Q: What does r2SCAN meta-GGA give for O_i near the SiO2/4H-SiC(11-20) interface (1.7 Å into the amorphous SiO2 from interface 1, bonded to 1 O + 1 Si at charge 0, bonded to 2 Si at charge -2, Fermi level at the VBM of 4H-SiC, against O2 molecules) (remark: one site in one model; its rebonding leaves an atom further out short of a bond; its depth differs with its charge; not checked against measurements)?
A: The E_form(q = -1) is 0.53 eV and the E_form(q = -2) is 1.98 eV.

Q: What does r2SCAN meta-GGA give for a Ga atom (bonded to 4 O; 2.96 Å from the defect) at interstitial H (charge -1; as a hydroxyl; nearest metals Ga at 2.5 Å, Zn at 2.6 Å, Ga at 2.7 Å, Zn at 2.7 Å and Zn at 2.9 Å) in a-GaZnO (Ga:Zn = 2:1) (remark: not checked against measurements; a learned potential made the glass; metals trap two of the electrons; includes a lasting rearrangement of the glass; without the cell's charged background, about 0.2 eV higher per unit of positive charge; with the core hole its sign may differ)?
A: The initial-state Ga 1s core-level binding energy shift relative to the Ga average in the defect-free film is -0.22 eV and the initial-state Ga 1s core-level shift (CLS) from the same atom's binding energy in the pristine structure is 0.04 eV.

Task: estimate the RPBE//rev-vdW-DF2 result for the reaction Al(C2H5)2(EtCp)* → Al(C2H5)(EtCp)* + C2H5* on Al/Co-terminated CoAl(110) (remark: an adsorbate's ring lies on the surface, and has nearly left its metal).
Answer: activation energy (Ea) relative to the adsorbed reactant state 0.04 eV

Task: estimate the HSE06 ΔSCF on r²SCAN geometries result for the C_N–Ca_Al pair in wurtzite AlN (space group P6_3mc, no. 186) (charge 0, atom: Al with 3 N at 1.86 to 1.88 Å and 1 C at 1.94 Å, 1.9 Å from the defect) (remark: such values missed their lab check, which had only other elements).
Answer: Al 2p core-level binding energy shift from the defect-free crystal -0.14 eV

Task: estimate the DFT (PBEsol) result for an ordered alloy formed by replacing 1 out of every 16 Cu atoms with W in Cu (space group Fm-3m, no. 225) (neutral Cu15W cell of symmetry Im-3m, in tension along [110], other stresses relaxed) (remark: not checked against measurements; earlier instabilities weren't tested).
Answer: ideal strength in tension (first peak of the true stress vs. strain curve) 4.98 GPa, engineering tensile strain at peak stress 7.0 % and Δσ_ideal/σ_ideal(pure host) -12.1 %

Task: estimate the r²SCAN+rVV10 result for an N atom (bonded to 2 C and Zr, and to Ta of the surface; N-C 1.47 Å, N-Zr 2.19 Å, N-surface Ta 2.31 Å) of intact adsorbed ZrCp(NMe2)3 on bare cubic TaN(100), distorted (coverage 0.65 per nm²) (remark: the thin slab distorts; the surface is metastable, as it has a lower form).
Answer: height above the topmost non-hydrogen atom of the adsorbate-free surface 1.7 angstrom

Q: What does HSE06 ΔSCF on r²SCAN+rVV10 geometries give for a Cl atom (bonded to 2 F, and to O of the surface) of intact adsorbed ClF3 on amorphous HfO2 with a surface fluorine density of 6.7 nm⁻² (coverage 0.84 per nm²) (remark: its lab check passed, but had no case like this; one small patch, and a learned potential made the glass; the surface is metastable, as it has a lower form; partly dissociated, with a bond stretched by over 18%; at best metastable, as a reacted form is lower; less sure, as electrons probably drifted into a level that the hole pulls down)?
A: The BE(Cl 2p3/2) relative to E_vac of the surface prior to adsorption (single-line experimental calibration) is 210.30 eV.

Task: estimate the RPBE ΔSCF on r²SCAN+rVV10 geometries result for an O atom (in C5H7O2; bonded to C, and to Al of the surface; one of 2 alike) of the adsorbed product of the step Cu(acac)2 → Cu(acac)* + acac* on bare Al(111) slab (coverage 0.91 per nm²) (remark: not checked against measurements; the product may have lower forms).
Answer: EB(O 1s) + Φ(adsorbate-free surface) − EB(O 1s of O bonded to 2 H in gas-phase H2O) -4.28 eV

Q: What does rev-vdW-DF2//r²SCAN+rVV10 give for a rearranged form of fluorinated α-Al2O3(1-102), with terminal F and bridging F, after adsorbing 3.3 HF per nm² (1.22 nm² cell) (remark: a rebuilt layer, which a real surface needn't reach)?
A: The shift of the vacuum level from the unmodified surface, relative to the potential deep in the slab is 0.75 eV.

Q: What does r²SCAN on HSE06 geometries give for Tc_Si in β-Si3N4 (charge -2, spin 1/2, about C1 symmetry, nucleus: Si with 4 N at 1.65 to 1.78 Å, 2.6 Å from the atom with the most spin) (remark: the isotropic part lacks core polarization)?
A: The isotropic hyperfine interaction with the ²⁹Si nucleus is -5.85 MHz and the axial spin-dipolar term b of the ²⁹Si A-tensor (A∥ = a_iso + 2b) is -1.15 MHz.

Q: What does HSE06 ΔSCF on r²SCAN geometries give for the Al_Ge–Sb_Ge pair in tetragonal GeO2 (charge 0, atom: Sb with 6 O at 1.93 to 1.97 Å, part of the defect) (remark: such values missed their lab check, which had only other elements)?
A: The Sb 3d XPS chemical shift vs. Sb on the Ge site (q = +1) is -0.44 eV.

Task: estimate the DFT (PBEsol) result for a single F atom adsorbed on Pd(100).
Answer: d_min(adatom–Pd) at the saddle point of the lowest-energy hopping path 2.13 angstrom, adatom z coordinate at the saddle point of the easiest hop, with the clean surface's topmost atom at z = 0 1.37 angstrom, Bader charge in the transition state (TS) of the easiest hop -0.62 e and adatom spin moment magnitude (Hirshfeld) at the lowest-barrier hopping saddle point 0.00 Bohr magnetons

Task: estimate the HSE06 hybrid DFT result for the Cu_Zn–Mg_Zn pair in wurtzite ZnO (charge +1, spin 1, about C1 symmetry, nucleus: Cu with 4 O at 1.89 to 1.90 Å, part of the defect and with the most spin) (remark: transition-metal guests' couplings missed their lab check; much of the isotropic part may be the PAW potential's error; the orbital term is left out, and may be large).
Answer: A_iso(⁶³Cu) -283 MHz

Q: What does HSE06 hybrid DFT give for interstitial H near the interface of Al2O3 on Si(001) (0.8 Å into the Si from interface 1, the upper (001) face of Si against Al2O3, bonded to 1 O at charge +1, bonded to 1 Si at charge -1, Fermi level at the VBM of Si, against H2 molecules) (remark: one site in one model; its depth differs with its charge; not checked against measurements)?
A: The E_form(q = +1) is -0.34 eV.

Task: estimate the r2SCAN meta-GGA result for a Ga vacancy decorated with H near the interface of a Si3N4 overlayer on the polar faces of Al0.25Ga0.75N (3.2 Å into the Al0.25Ga0.75N from interface 1, the metal face, (0001), of Al0.25Ga0.75N against Si3N4) (remark: one site in one model; not checked against measurements).
Answer: passivation reaction energy relative to H2 molecules, with the Fermi level at Al0.25Ga0.75N midgap (negative if exothermic) -2.59 eV

Task: estimate the r²SCAN+rVV10 result for (001)-oriented m-Hf0.5Zr0.5O2 (P21/c) between two iridium (110) electrodes shorted to each other (8 cation planes thick, ordered alloy, clamped to the polar phase's lattice, twofold axis a along the polar phase's long axis, fcc Ir strained to fit the film, abrupt single-domain model, at the wider of its two interfaces) (remark: not checked against measurements).
Answer: distance between the film's outermost cation plane and the first electrode plane 2.65 angstrom, Δz_buckling (first electrode layer) 0.27 angstrom, Bader charge summed over the near half of the electrode, per interface area -0.32 e/nm², avg. Bader charge, outermost film O -1.17 e and max. height of film O above the film's terminating cation layer 1.08 angstrom